Simulation summary

crystal & method & result \\
\hline
film of hexagonal Be(0001) on hexagonal Al$_5$C$_3$N(0001) & r2SCAN+rVV10 & shortest interfacial contact distance 1.83 angstrom; interfacial dipole 1.28 eV \\
film of tetragonal WO$_3$(001) on cubic AlP(100) & r2SCAN+rVV10 & shortest interfacial contact distance 1.85 angstrom \\